First-principles data

## TiAu6Al6 (Immm)
PET-OMat-S (machine-learned potential) results
V/N: 18 Å³ per atom

## Cr<sub>3</sub>Nb<sub>4</sub>N<sub>7</sub> (R-3m, #166), at 6 GPa
DFT (PBEsol) results
V/N: 9 Å³ per atom

## Sr<sub>2</sub>NbN<sub>3</sub> (C2/c, #15), +1% biaxial strain in the (001) plane
HSE06 hybrid DFT results
V/N: 18 Å³ per atom

## TiWMn (I4mm, #107), +2% biaxial strain in the (110) plane, other dimensions held
SCAN results
computed band-gap energy: 0.0 eV

## KNaSrCaI6 (R3)
TPSS results
remark: doubtful: it includes the strain energy of another functional's geometry
formation energy from the elements: -1.7 eV per atom

## Y<sub>3</sub>Co<sub>2</sub>Sn<sub>3</sub> (C2/m, #12), -1.5% biaxial strain in the (001) plane
DFT (PBEsol) results
D(E) averaged from about 0.2 eV below to about 0.2 eV above E<sub>F</sub>: 0.666 states/eV per atom
energy relative to the unstrained structure: 5.775 meV atom⁻¹
half-trace of the in-plane stress tensor (compression negative): -2.835 GPa

## LuFeNO (P4/mmm)
r2SCAN meta-GGA results
formation energy from the elements: -1.7 eV per atom

## In<sub>4</sub>Sn<sub>3</sub> (R-3m, #166)
PET-OMat-S (machine-learned potential) results
remark: doubtful: it relaxed to a cell whose proportions differ from the given one's by over 8%; without LO-TO splitting
highest optical phonon frequency at Γ: 130 1/cm

## Sr<sub>2</sub>Ca<sub>2</sub>SbBiO (I4mm, #107)
DD-r2SCANH results
computed band-gap energy: 1.6 eV

## Nb<sub>2</sub>V<sub>3</sub>Fe (R-3m, #166), -1.6% biaxial strain in the (0001) plane
DFT-LDA results
D(E) averaged from about 0.2 eV below to about 0.2 eV above E<sub>F</sub>: 0.973 states/eV per atom

## InGa<sub>4</sub>AlN<sub>6</sub> (P3, #143), -1.5% uniaxial strain along [0001]
DFT (PBEsol) results
median ħω of optical transitions: 7.183 eV
energy relative to the unstrained structure: 2.615 meV atom⁻¹
longitudinal stress in uniaxial tension (+) or compression (−): -4.572 GPa

## CuS<sub>2</sub>C<sub>2</sub>O<sub>6</sub>F<sub>6</sub> (P-1, #2)
LDA+U results
maximum spin magnetic moment on a single atom: 0.713 μB

## Ti4NbCN4 (R3m)
DFT (PBEsol) results
computed band-gap energy: 0.0 eV

## KRuO<sub>3</sub> (R-3, #148)
r2SCAN meta-GGA results
V/N: 14 Å³ per atom

## In4NAs3 (P3m1), +3% uniaxial strain along [0001], other dimensions held
v2-sregTM results
D(E) averaged from about 0.2 eV below to about 0.2 eV above E<sub>F</sub>: 0.106 states/eV per atom

## Lu<sub>2</sub>TaNbO<sub>8</sub> (P2, #3)
HSE06+BSE results
reflectance R at λ = 589 nm: 13.76 %
refractive index at 589 nm: 2.179

## ZnIn<sub>2</sub>Se<sub>4</sub> (P-42m, #111)
PET-OMat-S (machine-learned potential) results
bulk modulus K: 34 GPa

## BaPbTe<sub>2</sub> (P4/mmm, #123)
HSE06 hybrid DFT results
computed band-gap energy: 1.6 eV

## NiVO<sub>4</sub> (C2/m, #12)
DFT (PBEsol) results
total magnetic moment per atom: 0.1 μB/atom

## CO2 (Pnma)
SevenNet-0+D3(BJ) (machine-learned potential) results
formation energy from the elements: -1.4 eV per atom

## AlB7P6As2 (P3m1)
DFT (PBEsol) results
formation energy from the elements: -0.2 eV per atom

## Hf<sub>4</sub>CN<sub>2</sub> (P-1, #2)
r2SCAN meta-GGA results
lattice parameter a: 3.222 Å
unit-cell edge length b: 5.522 Å
cell length c: 6.191 Å
mass density: 13.19 g/cm³
nearest-neighbor distance averaged over all atoms: 2.230 Å

## SnTe<sub>2</sub> (Pa-3, #205), -3% biaxial strain in the (111) plane
HSE06 hybrid DFT results
energy relative to the unstrained structure: 3.829 meV atom⁻¹
half-trace of the in-plane stress tensor (compression negative): -0.545 GPa

## PrPtPdMg (P6<sub>3</sub>mc, #186)
PET-OMat-S (machine-learned potential) results
remark: without LO-TO splitting
highest optical phonon frequency at Γ: 265 1/cm

## CuF<sub>3</sub> (C2/m, #12)
r2SCAN+D3(BJ) results
lattice parameter a: 5.007 Å
unit-cell edge length b: 8.661 Å
cell length c: 4.689 Å
mass density: 4.203 g/cm³
nearest-neighbor distance averaged over all atoms: 1.901 Å
lattice parameter β (conventional cell): 110.5 degrees

## Ta3Co4Ge2Si2 (Immm)
HSE06 hybrid DFT results
V/N: 13 Å³ per atom

## Rh<sub>2</sub>CoAl<sub>3</sub> (P4/mmm, #123)
LDA (VWN) results
D(E) averaged from about 0.2 eV below to about 0.2 eV above E<sub>F</sub>: 0.336 states/eV per atom
maximum spin magnetic moment on a single atom: 0.000 μB

## C<sub>4</sub>H<sub>8</sub>N<sub>10</sub>O<sub>8</sub> (P-1, #2), +0.8% biaxial strain in the (010) plane
r2SCAN+rVV10 results
remark: doubtful
conduction-band effective mass: 4.26 m0

## ZrRu<sub>2</sub>N (P4/nmm, #129)
DFT (PBEsol) results
remark: doubtful: the cell is unstable against strain in DFT
elastic constant C<sub>11</sub>: 272.2 GPa
elastic constant C<sub>12</sub>: 349.9 GPa
elastic constant C<sub>13</sub>: 185.8 GPa
elastic constant C<sub>33</sub>: 443.8 GPa
elastic constant C<sub>44</sub>: 109.1 GPa

## MgZrO<sub>3</sub> (R-3c, #167)
N12 results
V/N: 12 Å³ per atom

## RbMg<sub>4</sub>Sb<sub>3</sub> (P4/mmm, #123)
PBE0 results
elastic constant C<sub>44</sub>: 5.18 GPa
Poisson's ratio (Hill): 0.277
polycrystalline longitudinal sound velocity: 3.246 km/s
polycrystalline transverse sound velocity: 1.803 km/s
Debye temperature from elastic wave velocities: 189.8 K

## Cd8SeS3Te4 (Pm), at 2 GPa
DFT (PBEsol) results
computed band-gap energy: 0.0 eV